When Pd2InGe (P21/m) is calculated with r2SCAN, the formation energy is -0.4 eV per atom. When Ba(OH)2·3H2O (Pnma) is calculated with r2SCAN+rVV10, the formation energy is -1.4 eV per atom. Experimentally, it has a formation enthalpy of -442 kcal/mol for Ba(OH)2(H2O)3 (298 K). When Sc3TiN4 (Cmmm) is calculated with r2SCAN, the formation energy is -2.1 eV per atom. We ran r2SCAN+rVV10 on CsCeCoS3 (Cmcm) and found that its formation energy is -1.6 eV per atom. When Cs2NaPmCl6 (Fm-3m) is calculated with r2SCAN+rVV10, the formation energy is -2.5 eV per atom. When PdRhIrS4 (Imma) is calculated with r2SCAN, the formation energy is -0.5 eV per atom. When BaLaPt8B2 (P6/mmm) is calculated with r2SCAN, the formation energy is -0.8 eV per atom. When Ba3Rh(BO3)3 (R-3) is calculated with r2SCAN, the formation energy is -2.7 eV per atom. When Na2CeSnBr8 (P2/m) is calculated with r2SCAN+rVV10, the formation energy is -1.5 eV per atom. We ran r2SCAN on Mn3CP (Cmcm) and found that its formation energy is -0.3 eV per atom. We ran r2SCAN+rVV10 on Tl3PrS3 (P21/m) and found that its formation energy is -1.1 eV per atom. When Ba5Bi3O (I4/mcm) is calculated with r2SCAN+rVV10, the formation energy is -1.6 eV per atom. When Sc5Ir3 (C2/m) is calculated with r2SCAN, the formation energy is -0.9 eV per atom. When Mg2Zr5O12 (P-1) is calculated with r2SCAN, the formation energy is -3.5 eV per atom. We ran r2SCAN on RhPd2AgIn4 (R-3m) and found that its formation energy is -0.4 eV per atom. We ran r2SCAN+rVV10 on K3Np2ZrS6 (C2/m) and found that its formation energy is -1.9 eV per atom. When RbLaGeSe4 (P21) is calculated with r2SCAN+rVV10, the formation energy is -1.4 eV per atom. When Mg2Pd2Ga (Immm) is calculated with r2SCAN, the formation energy is -0.6 eV per atom. We ran r2SCAN+rVV10 on K2SnI4 (Cmmm) and found that its formation energy is -1.2 eV per atom. When Na2Pa2PuSe6 (C2/m) is calculated with r2SCAN+rVV10, the formation energy is -1.6 eV per atom. When Y8GaGe3Te4 (R-3m) is calculated with r2SCAN+rVV10, the formation energy is -1.3 eV per atom. When Mg3Ni2Si3 (Cmcm) is calculated with r2SCAN, the formation energy is -0.3 eV per atom. We ran r2SCAN on BaCa2Ge3O9 (P-1) and found that its formation energy is -2.5 eV per atom. We ran r2SCAN on Zr6Pt2C (P21/c) and found that its formation energy is -0.7 eV per atom. When Na4Sc3CrTe8 (R-3m) is calculated with r2SCAN+rVV10, the formation energy is -1.2 eV per atom. When V2Mo2C3 (C2/m) is calculated with r2SCAN, the formation energy is -0.4 eV per atom. We ran r2SCAN on SrAu2Si2 (I4/mmm) and found that its formation energy is -0.4 eV per atom. When Ca4PdAg3 (P4/mmm) is calculated with r2SCAN, the formation energy is -0.4 eV per atom. When Fe19GaN5 (P4/m) is calculated with r2SCAN, the formation energy is -0.1 eV per atom. When CaPt2Sn2 (P4/nmm) is calculated with r2SCAN, the formation energy is -0.8 eV per atom. We ran r2SCAN on Sr2PtZnN (P21/m) and found that its formation energy is -0.7 eV per atom. We ran r2SCAN+rVV10 on Cs6HBr2Cl3 (C2/m) and found that its formation energy is -1.9 eV per atom.